IrKRb2F6 (C2/m) by r²SCAN => average Bader charge of Rb 0.92 e, average Bader charge of K 0.89 e, average Bader charge of Ir 1.70 e, average Bader charge of F -0.74 e
CrVB4 (P6/mmm) by r²SCAN => avg. spin mag. moment per Cr (own + induced) 2.43 μ_B
Cu2SnS2 (Pm) by r²SCAN => electron mass 6° off the a-axis 0.28 mₑ, electron effective mass along the b axis 0.31 mₑ, effective electron mass at 6° to the ab-plane normal 1.7 mₑ
RhRuCaP2 (I-4m2) by r²SCAN => Ca 3d projected DOS at the Fermi level (states/eV per Ca atom) 0.29, Ru 4d projected DOS at the Fermi level (states/eV per Ru atom) 0.51, Rh 4d projected DOS at the Fermi level (states/eV per Rh atom) 0.32, P 3p projected DOS at the Fermi level (states/eV per P atom) 0.21
TaBS (R-3m) by r2SCAN+rVV10 => ε″ (interband, 3 eV) 12, ε″ (interband, 5 eV) 11
Sm3Au3Bi4 (I-43d) by r2SCAN+rVV10 => modulus of rigidity 40.5 GPa, modulus of elasticity 104 GPa, Poisson's coefficient ν 0.28, crystallographic density Dx 12 g/cc, bulk modulus of elasticity 80.4 GPa, universal elastic anisotropy index 0.03
CdCeKCl6 (P-31c) by r2SCAN+U => minimum cadmium–chlorine bond distance d_min 2.65 Å, minimum cerium–chlorine bond distance d_min 2.78 Å, minimum potassium–chlorine bond distance d_min 3.16 Å
La2MnRh3Sn4 (P-4m2) by r²SCAN => Fermi-level DOS including spin-orbit effects 0.59 per eV per atom
UCr3Na4O14 (P-1) by r²SCAN => number of electrons in occupied 3d states per Cr atom 3.9, occupied Cr 3d band center relative to the valence band maximum -3.57 eV, number of electrons in occupied 6d states per U atom 1.6, occupied U 6d band center relative to the valence band maximum -3.41 eV, number of electrons in occupied 5f states per U atom 2.6, occupied U 5f band center relative to the valence band maximum -1.82 eV
NiZrSi (Pnma) by r²SCAN => color coordinate L* 75, CIE a* 3, CIE 1976 b* coordinate 0.00, chroma C* 3
CsReH2Cl8 (P-1) by r2SCAN+rVV10 => ΔE to next VB (same spin) 0.03 eV
In5Pd6Zr (Immm) by r²SCAN => ωp 3.85 eV, root-mean-square Fermi velocity 5.29 ×10⁵ m/s, ρ0λ product 18.9 ×10⁻¹⁶ Ω m², lowest plasma frequency ωp 2.69 eV, maximum plasma frequency 4.57 eV, resistivity × MFP along the best axis 14.3 ×10⁻¹⁶ Ω m²
ErHoCF2 (P3m1) by r²SCAN => average electron effective mass 0.54 mₑ
Al2GeS4 (C2/m) by r²SCAN => energy separation ΔE to the next valence band 1.63 eV
Pa2K2S5 (Cmce) by r2SCAN+rVV10 shifted to the HSE06 gap => calculated excess of the optical onset over the energy gap 0.03 eV, direct-transition absorption onset at α = 10 × 10⁴ cm⁻¹ 0.80 eV, 589 nm absorption coefficient due to k-conserving transitions 5.2 per μm, ideal PCE at 0.5 μm absorber thickness (direct transitions only) 23.9 %
Ba2Se3O8 (P-1) by r²SCAN => average volume per atom 19.2 Å3/atom
Mn2PbSrCl8 (I-4m2) by r2SCAN+U+rVV10 => EFG tensor eigenvalue Vzz for Sr 2.20 ×10²¹ V/m², EFG asymmetry parameter η at the Sr site 0.00, magnitude of e²qQ/h at the Sr site 16.2 MHz, highest Sr NQR frequency 2.71 MHz, EFG tensor eigenvalue Vzz for Pb 6.19 ×10²¹ V/m², EFG asymmetry parameter η at the Pb site 0.00
Hf4Al2CN (P-3m1) by r²SCAN => modulus of rigidity 113 GPa, modulus of elasticity 273 GPa, Poisson's coefficient ν 0.21, crystallographic density Dx 10.3 g/cc, bulk modulus of elasticity 154 GPa, universal elastic anisotropy index 0.11
Rh3RuNi2 (Fddd), Mössbauer hyperfine parameters of 99Ru by r²SCAN => Ru IS vs. Ru metal -0.01 mm/s, nuclear quadrupole coupling constant of ruthenium -0.02 mm/s, EFG tensor eigenvalue Vzz for Ru -0.24 ×10²¹ V/m², EFG asymmetry parameter η at the Ru site 0.71
Y3Ir2AuZn3 (P-62m) by r²SCAN => C_abs/V of a small sphere in water (400–700 nm) 16 μm²/μm³, C_abs/V of a small sphere in water (700–1350 nm) 4.6 μm²/μm³
SnTl2Te5 (I4/mcm) by r2SCAN+rVV10 => ε1 at 633 nm 12, imaginary part of the dielectric function at 633 nm 15
Ni2LiO4 (Imma) by r2SCAN+U => Curie temperature 33 K, TMF 42 K, θCW 42 K, magnon energy bandwidth 42 meV, spin wave stiffness D 86 meV Å², exchange stiffness A 0.53 pJ/m
Pd2CeSi2 (I4/mmm) by r²SCAN => color coordinate L* 79, CIE a* 1, CIE 1976 b* coordinate 21, chroma C* 21
YMg2Ni (Cmcm) by r²SCAN => formation enthalpy -0.21 eV per atom